We ran LDA on the In2S3(11-20) surface in R-3, no. 148 (9.7 Å thick film) and found that its theoretical energy gap is 1.1 eV. Measurements on bulk In2S3 (β, I41/amd) find a band gap of 2.1 eV (indirect).

When Sb_Ta (next to 6 N) in Ta3CN2 in P-6m2, no. 187 (substituted fraction x = 1/12) is calculated with PBE, the density of electronic states g(E) within roughly 0.4 eV on either side of the Fermi level is 0.371 states/eV per atom.

When As substituting for Se in a sheet of NbSe2 (under -0.75% of biaxial strain in its plane, 7.14% As) is calculated with PBEsol, the work function Φ is 5.6 eV.

When Ta substituting for W in Mo7W in Im-3m (1 in 4) is calculated with PBE, the density of electronic states g(E) within roughly 0.4 eV on either side of the Fermi level is 0.623 states/eV per atom.

We ran PBE on a thin (001)-oriented layer of GaAu (t ≈ 13 Å, outermost Ga atoms replaced with Sn) and found that its nearest-neighbor distance averaged over all atoms is 2.666 Å, its thickness t measured between outermost atomic centres is 12.44 Å and its nearest-neighbour distance from a substitution site to the rest of the slab is 2.849 Å.

We ran rev-vdW-DF2 on BiCrS2Br2 in Pmm2 and found that its mean atomic volume is 27 Å3/atom.

When the ordered PbS0.8Se0.2(010) surface in Immm, no. 71 (8.9 Å thick film) is calculated with LDA, the theoretical smallest direct gap is 0.730 eV.

When B substituting for P in a sheet of Ti2Te2P (25% B) is calculated with r²SCAN+rVV10, the density of electronic states g(E) within roughly 0.4 eV on either side of the Fermi level is 0.444 states/eV per atom.

When Pb_Al (site 3 of 3) in ordered In0.5Al1.5O3 in R3, no. 146 (substituted fraction x = 1/12) is calculated with HSE06, the theoretical largest gap near EF is 2.228 eV, the theoretical energy separation between the highest filled and lowest empty states is 0.886 eV, the total spin moment ms of the cell is 0.988 μB and the highest spin magnetic moment among all atomic sites is 0.242 μB.

When SbSeI in Pnma is calculated with PBEsol, the theoretical energy gap is 1.2 eV. Measurements on SbSeI (Pnma) find a band gap of 1.7 eV (single crystal, indirect).

When Zn15P2S13 in Cm, no. 8 (middle pair) is calculated with PBE (remark: doubtful), the pair interaction energy E_int (negative values indicate attraction) is -0.068 eV.

When an atomically thin sheet of ordered Pb3Sn0.5Ge0.5I8 is calculated with MACE-MPA-0 (machine-learned potential), the formation energy from the elements is -0.8 eV atom⁻¹.

When the RbC8(10-10) surface in P6/mmm, no. 191 (4.3 Å thick film) is calculated with PW91 (remark: doubtful: it includes the strain energy of another functional's geometry), the surface formation energy is 2.7 J/m^2.

We ran PBEsol on the (11-20) surface of Mg3SSeTe in P3m1 (8.5 Å film) and found that its ionisation energy is 5.8 eV.

We ran r2SCAN on V_Ga[0] (site 2 of 3) in Al2Ga3InSb6 in P3m1, no. 156 (cell size N_atoms = 36) and found that its average outward breathing displacement of the defect's nearest neighbours is -0.263 Å and its maximum displacement of a host atom from its unrelaxed position is 0.278 Å.

We ran LAK on the β-SbO2(001) surface (11.7 Å thick film) and found that its work function Φ is 6.6 eV.